Computed values

Q: What does PBEsol + transition-state theory with r²SCAN vibrations give for Si2Ti (#63) (0.2 at.% excess Si) (remark: the same calculation in r2SCAN missed its lab check on diffusion in compounds; leaves out a mechanism that could be faster; a lower path may exist)?
A: The activation energy for net-transport (not tracer) diffusion of Ti along the b axis at 300 °C is 4.75 eV, the base-10 logarithm of the net-transport diffusion coefficient of titanium along [010], as distinct from its tracer value, in cm²/s at 100 °C is -63.3, the base-10 logarithm of the net-transport diffusion coefficient of titanium along [010], as distinct from its tracer value, in cm²/s at 300 °C is -40.9 and the base-10 logarithm of the net-transport diffusion coefficient of titanium along [010], as distinct from its tracer value, in cm²/s at 400 °C is -34.7.